Computed values

transition state of the gas-phase protolysis Ti(CH3CH(CH3)O)4 + HCl → Ti(CH3CH(CH3)O)3Cl + CH3CH(CH3)OH, reaction path with 2S+1 = 1
functional: ωB97X-D3(BJ)
imaginary frequency magnitude: 165 cm⁻¹
Hirshfeld charge of the first reactant fragment: 0.25 e

transition state of the gas-phase abstraction Ta(N(CH3)2)5 + H → Ta(CH3NCH2)(N(CH3)2)4 + H2, doublet PES
functional: ωB97X-D3(BJ)
imaginary frequency magnitude: 1047 cm⁻¹
Hirshfeld charge of the first reactant fragment: 0.07 e
fragment spin population of reactant 1: 0.47

the transition state of the gas-phase oxidative addition RhCl3 + N2H4 → Rh(NH2)2Cl3, singlet path, step 2 of 2
functional: ωB97X-D3(BJ)
remark: spin-contaminated
imaginary frequency magnitude: 484 cm⁻¹
Hirshfeld charge of the first reactant fragment: -0.44 e
absolute net spin density on the first-reactant fragment: 0.27

transition state of the gas-phase reaction Mo(MeCp)(CO)(NO) + Si(CH3)(OSiH3)3 → Mo(Si(OSiH3)3)(MeCp)(CH3)(CO)(NO), singlet path; second reactant: a molecular model of a methyl; surface modeled: a low-k organosilicate
functional: ωB97X-D3(BJ)
imaginary frequency magnitude: 185 cm⁻¹
Hirshfeld charge of the first reactant fragment: 0.11 e

transition state of the gas-phase oxidative addition Ir(hfac)(CO)2 + CH3CH2I → Ir(C2H5)(hfac)I(CO)2, singlet path; hfac: hexafluoroacetylacetonate
functional: ωB97X-D3(BJ)
imaginary frequency magnitude: 376 cm⁻¹
Hirshfeld charge of the first reactant fragment: -0.23 e

first-order saddle point on the gas-phase protolysis pathway from TiF$_4$ + CH$_3$CH$_2$OH to Ti(CH$_3$CH$_2$O)F$_3$ + HF, reaction path with 2S+1 = 1
functional: ωB97X-D3(BJ)
imaginary frequency magnitude: 602 cm⁻¹
Hirshfeld charge of the first reactant fragment: -0.14 e

transition state of the gas-phase ligand exchange Rh(acac)(cod) + Al(CH3)2Cl → Rh(cod)Cl + Al(acac)(CH3)2, singlet path, step 1 of 2; acac: acetylacetonate, cod: 1,5-cyclooctadiene
functional: ωB97X-D3(BJ)
imaginary frequency magnitude: 42 cm⁻¹
d(Rh–C) of the additional bond between the reactants: 2.47 Å
Rh-C Mayer bond order (extra bond between the reactants): 0.25
d(Rh–H) of the additional bond between the reactants: 1.99 Å
Rh-H Mayer bond order (extra bond between the reactants): 0.14
Hirshfeld charge of the first reactant fragment: 0.30 e

NbF$_5$ + GeH$_4$ → NbHF$_4$ + GeH$_3$F TS (ligand exchange, gas phase), reaction path with 2S+1 = 1
functional: ωB97X-D3(BJ)
imaginary frequency magnitude: 303 cm⁻¹
d(Nb–Ge) of the additional bond between the reactants: 3.17 Å
Nb-Ge Mayer bond order (extra bond between the reactants): 0.18
Hirshfeld charge of the first reactant fragment: -0.13 e

first-order saddle point on the gas-phase protolysis pathway from Ta(CH$_3$O)$_3$F$_2$ + CH$_3$OH to Ta(CH$_3$O)$_4$F + HF, reaction path with 2S+1 = 1
functional: ωB97X-D3(BJ)
imaginary frequency magnitude: 69 cm⁻¹
Hirshfeld charge of the first reactant fragment: 0.00 e

gas-phase abstraction TS for Al(CH$_3$)$_3$ + O → Al(CH$_2$)(CH$_3$)$_2$ + OH, triplet pathway
functional: ωB97X-D3(BJ)
imaginary frequency magnitude: 1562 cm⁻¹
d(Al–O) of the additional bond between the reactants: 1.78 Å
Al-O Mayer bond order (extra bond between the reactants): 0.97
d(C–O) of the additional bond between the reactants: 2.38 Å
C-O Mayer bond order (extra bond between the reactants): 0.13
Hirshfeld charge of the first reactant fragment: 0.34 e

the transition state of the gas-phase protolysis Ir(cod)Cp + N2H4 → Ir(NH2NH)(cod) + CpH, singlet path; cod: 1,5-cyclooctadiene
functional: ωB97X-D3(BJ)
imaginary frequency magnitude: 569 cm⁻¹
Hirshfeld charge of the first reactant fragment: 0.08 e

the transition state of the gas-phase ligand exchange NbF5 + In(CH3)3 → Nb(CH3)F4 + In(CH3)2F, singlet path, step 2 of 2
functional: ωB97X-D3(BJ)
imaginary frequency magnitude: 67 cm⁻¹
Hirshfeld charge of the first reactant fragment: -0.29 e